Simulation summary

When the transition state of the gas-phase ligand exchange TiI4 + Zn(C2H5)2 → Ti(C2H5)I3 + Zn(C2H5)I (singlet path) is calculated with ωB97X-D3(BJ), the distance between the Zn and I atoms of the bond being made is 3.07 Å and the Mayer bond order of the forming Zn-I bond is 0.10.